Calculated properties

crystal & symmetry & system & method & remark & energy of formation [eV/atom] & observed \\
\hline
Al3 Ta2 & #83 & - & DFT (PBEsol) & - & -0.24 & Al3 Ta2 (phase not stated): formation enthalpy -94.6 kJ/mol (298 K, Knudsen effusion mass spectrometry) \\
BiRuTi2O6 & R3 & - & DFT (PBE) & doubtful: it includes the strain energy of another functional's geometry & -1.85 & - \\
ordered W0.75Mo0.25S3 & #75 & - & DFT (PBEsol) & - & -0.36 & - \\
ordered AlP0.5As0.5 & #8 & - & r2SCAN+D3(BJ) & doubtful: it includes the strain energy of another functional's geometry & -0.66 & - \\
ordered W0.5Mo0.5S2 & #160 & - & vdW-DF & doubtful: it includes the strain energy of another functional's geometry & -0.90 & - \\
CuAu-type copper indium telluride & - & - & revPBE & - & -0.30 & CuInTe2 (I-42d): formation enthalpy -107.1 kJ/mol \\
Ag1 C2 Sc1 & #129 & - & DFT (r2SCAN) & doubtful: it includes the strain energy of another functional's geometry & 0.08 & - \\
Ta3Ga2 & P4/mbm & - & rSCAN & doubtful: it includes the strain energy of another functional's geometry & -0.35 & - \\
wurtzite gallium antimonide & #186 & Cmc21 symmetry before relaxation & DFT (PBE) & - & -0.15 & GaSb (zincblende, F-43m): formation enthalpy -44 kJ/mol, or -0.228 eV/atom (298 K) \\
ordered NaI0.75Cl0.25 & #221 & - & PET-MAD-S 1.6+D3(BJ) (machine-learned potential) & - & -1.77 & - \\
Ge2 Nb1 Si8 Zr1 & #38 & - & MACE-MPA-0 (machine-learned potential) & - & 0.02 & - \\
Ni2 S2 Tl1 & #139 & - & SevenNet-0 (machine-learned potential) & - & -0.34 & - \\
Li1 N1 Sn1 & #186 & - & DFT (r2SCAN) & - & -0.30 & - \\
MoIrSi & F-43m & - & DFT (r2SCAN) & - & -0.34 & - \\
Nb1 S5 Ta1 & #63 & - & DFT (PBE) & - & -0.52 & - \\
In3GaAl2Sb6 & P3m1 & - & DFT (PBEsol) & - & -0.08 & - \\